When ZrTi2V6 (space group C2/m, no. 12) (under 5 GPa) is calculated with PBEsol, the average volume per atom is 14.2 Å^3/atom.
When Y3TaO7 (space group Cmcm, no. 63) is calculated with GW (G₀W₀@r²SCAN), the calculated E_g is 5.55 eV.
Experiment gives Fe3Al (Fm-3m) an ordered moment of 2.14 μB (D03, for Fe, the other Fe site, not Fe1). When D03 triiron aluminide is calculated with MS-B86bl, the density of electronic states g(E) within roughly 0.2 eV on either side of the Fermi level is 1.055 states/eV per atom, the mean Fermi speed is 2.589 10⁵ m/s, the spin polarization around the Fermi energy is -55.72 % and the largest atomic spin magnetic moment is 2.371 Bohr magnetons.
When Hf2WS5Te (space group P3m1) is calculated with r²SCAN+rVV10, the ΔE_f is -1.23 eV/atom.
When Cr5Ga2C3 (space group R-3m, no. 166) (under 12 GPa) is calculated with r²SCAN-L, the density of electronic states g(E) within roughly 0.2 eV on either side of the Fermi level is 0.924 states/eV per atom.
When nitrogen (space group Immm, no. 71) is calculated with HSE06+D3(BJ), the conduction-band effective mass is 1.82 m_0.
When Sr2Ti2P2OF2 (space group I4/mmm, no. 139) is calculated with PBEsol, the B_0 is 88 GPa.
We ran WC on Bi2LaGaO6 (space group R3, no. 146) and found that its calculated E_g is 2.91 eV.
When Ru3Ni3GeSi5 (space group P4mm) is calculated with r2SCAN, the density of electronic states g(E) within roughly 0.4 eV on either side of the Fermi level is 0.409 states/eV per atom.
We ran PET-OMAD-S (machine-learned potential) on Nb8Pb (space group I4/mmm, no. 139) and found that its lowest optical phonon frequency at Γ (imaginary shown as negative) is 66.85 cm⁻¹.
We ran r2SCAN on a sheet of FeCoPI (+1% biaxial strain in its plane) and found that its avg. NN distance r_NN is 2.234 Å and its out-of-plane distance between the outermost atoms is 2.639 Å.
We ran optB86b-vdW on Ag4Bi (space group C2/m) (remark: doubtful: it includes the strain energy of another functional's geometry) and found that its ΔE_f is 0.06 eV/atom.
When Be8ZrTa3 (space group Fmmm, no. 69) is calculated with HSE06, the ΔE_f is -0.24 eV/atom.
We ran PBEsol on BaSr2CaSn2Ti2O12 (space group R3m, no. 160) and found that its hole eff. mass (directional harmonic avg.) is 1.162 m_0.
When TaNb2MoS8 (space group P-6m2) (+4.5% uniaxial strain along [1-100], other dimensions held) is calculated with vdW-DF-cx, the density of electronic states g(E) within roughly 0.4 eV on either side of the Fermi level is 0.547 states/eV per atom.
When In3AlN2Sb2 (space group Pmm2, no. 25) is calculated with PBEsol, the average volume per atom is 21.8 Å^3/atom.